Computed values

Calculations on Be on Ga's site next to P on N's site in wurtzite GaN in P63mc (charge 0, spin 1/2, about Cs symmetry, nucleus: Be with 3 N at 1.73 to 1.74 Å and 1 P at 2.25 Å, part of the defect, 2.25 Å from the atom with the most spin) with r2SCAN on HSE06 geometries yield an isotropic ⁹Be hyperfine coupling a of 4.22 MHz, an axial ⁹Be hyperfine coupling b (A∥ = a + 2b) of -1.28 MHz, a quadrupole coupling eQVzz/h of ⁹Be of 1.45 MHz and a net spin on the atom (in its Voronoi cell) of 0.057 electrons.
Calculations on the recoil ejection of HfS from the surface of monoclinic HfO2 (-111) surface, originally unterminated, in which S replaces O at 6.9 per square nanometre (whole HfS group kicked away from the surface along its normal, ligands shared with neighbours included, 4 Hf-S and 1 S-Hf surface bonds, Hf 1.21 Å below the topmost atom, 1.31 nm² slab cell at 0 K) with HSE06 on r2SCAN geometries (remark: not checked against measurements) yield a frozen-atom removal energy (to take neutral HfS far away with every atom frozen) of 12.83 eV.
With DFT-PBEsol, we obtain for interstitial Al hopping along the (11-21) twin boundary in WC-type TaN (remark: not checked against measurements; some host atoms leave their sites in the lowest form; may depend on the cell's width) a migration barrier (along [1-100]) of 2.80 eV, a migration barrier in the easiest direction minus the bulk's of 0.13 eV and a migration barrier in the easiest direction minus the bulk's, plus the segregation energy of -5.78 eV.
Calculations on gaseous InMe2(AsH3) (name: (arsine)dimethylindium) with binary-encounter-Bethe (BEB) theory on G0W0 levels//ωB97X-D3(BJ) (remark: this method missed its lab check) yield a peak total electron-impact ionization cross section of 17.5 Å².
With r2SCAN+rVV10, we obtain for a gain peak (mostly the rock of CH3 bonded to C; the lower in wavenumber of 2 such) in the infrared difference spectrum (after less before, reacting groups only, field normal to the surface, 20 cm-1 line width) of the step O-SiMe3* + [AlMe2(OiPr)]2 → O-Al2Me3(OiPr)2* + SiMe4 (earlier: SiMe3(NMe2) binds at O-H and loses NMe2 as HNMe2) on α-cristobalite SiO2(101) with 4.9 single silanols per nm² (1.6 nm² cell) (remark: not checked against measurements; the product may have lower forms) an infrared intensity gained (per cell, as that of one line of the same height) of 170 km/mol.
With HSE06 ΔSCF on r2SCAN+rVV10 geometries, we obtain for a C atom (in C6H18N3Ti; bonded to 3 H and N; C-N 1.46 Å) of the adsorbed product of the step Ti(NMe2)4 → Ti(NMe2)3* + NMe2* on clean AlN(10-10) surface (coverage 1.08 × 10¹⁴ cm⁻²) (remark: not checked against measurements; the product may have lower forms) a core-level C 1s binding-energy shift (relative to C bonded to 3 H and N in gaseous Ti(NMe2)4, a mean over 8 such atoms) of -0.60 eV.
Calculations on gaseous VCl3(NHtBu)⁺ (singlet, cation of: (tert-butylamido)trichlorovanadium) with r2SCAN-D4//ωB97X-D3(BJ) (remark: the ion is at best metastable) yield an electronic energy of the triplet relative to the singlet of 0.97 eV.
With PBEsol on rescaled RPBE geometries, we obtain for diffusion of interstitial Br in Ni in Fm-3m (ferromagnetic state) (remark: not checked against measurements; the small cell strains the interstitial, raising its energy; the small cell strains the saddle, raising its energy) a migration barrier for diffusion in three dimensions (without zero-point energy) of 0.61 eV and a migration barrier for diffusion in three dimensions (with zero-point energy from RPBE) of 0.60 eV.
Calculations on the band of the symmetric Si-Cl stretch of Cl bonded to Si (mixed with the skeletal bend at Si bonded to Cl, two O and Si; one mode per cell) at the reacting site after the step O-H* + O-Si(SiCl3)Cl2* → (O)2Si(SiCl3)Cl* + HCl (earlier: Si2Cl6 binds at O-H and loses Cl as HCl; SiCl3 = trichlorosilyl) on amorphous InGaZnO4 surface carrying 6.9 × 10¹⁴ OH/cm² (slab model with a cell area of 1.2 nm²) with DFT-PBEsol (remark: not checked against measurements; one small patch, and a learned potential made the glass; another conformer than in r2SCAN+rVV10; a dipole slope is far from the other methods'; the product may have lower forms; less sure, as it couples to atoms that were held; rough, from few k-points) yield an infrared intensity (per cell, summed over both in-plane directions) of 58 km/mol.
With ωB97X-D3(BJ), we obtain for gaseous RhH(Me-amd)(SH)(CO)2 (Me-amd: N,N'-dimethylacetamidinate) (remark: a species has a lower, rearranged form) a dipole moment of 2.60 D.
Calculations on gaseous V(NtBu)F3⁻ (doublet, anion of: (tert-butylimido)trifluorovanadium) with ωB97X-D3(BJ) yield a V-N distance of 1.657 Å, a shortest V-F distance (center to ligand) of 1.820 Å, a longest V-F distance (center to ligand) of 1.845 Å, a smallest F-V-F angle of 97 degrees, a largest F-V-F angle of 111 degrees and a smallest F-V-N angle of 109 degrees.
With r2SCAN molecular dynamics, we obtain for one impact of a neutral 35 eV Ar atom on rearranged configuration of F- and NH-bearing amorphous Si3N4 (normal incidence, aimed at a point 0.1 Å from the middle of the widest gap between the top atoms, trajectory passing 0.24 Å from H 1.7 Å below the top and 0.37 Å from N 2.5 Å below the top, slab at 0 K, depth measured down from the host's highest atom, negative above it) (remark: one trajectory, not a mean; a learned potential made the glass) a gain in potential energy (at 267.6 fs) of 13.60 eV.